Crystal, Symmetry, Functional, Result
Sr4Ce3PaN8, No. 166, DFT (r2SCAN), states at Fermi level with spin-orbit coupling 0.58 per eV per atom
Hf2TaMn3, No. 194, DFT (r2SCAN), states at Fermi level with spin-orbit coupling 0.76 per eV per atom; cohesive energy with spin-orbit coupling 5.01 eV/atom
La2RuAu3Al4, No. 115, DFT (r2SCAN), states at Fermi level with spin-orbit coupling 0.48 per eV per atom
Hg2TaBr5, No. 107, r2SCAN+rVV10, states at Fermi level with spin-orbit coupling 0.08 per eV per atom
ScIrGaAl4, No. 123, DFT (r2SCAN), states at Fermi level with spin-orbit coupling 0.25 per eV per atom
V6NiSb, No. 200, DFT (r2SCAN), states at Fermi level with spin-orbit coupling 0.81 per eV per atom
HfTa4Mo, C2/m, DFT (r2SCAN), states at Fermi level with spin-orbit coupling 1.16 per eV per atom
Ti4V2Sn3C3, No. 15, DFT (r2SCAN), states at Fermi level with spin-orbit coupling 0.57 per eV per atom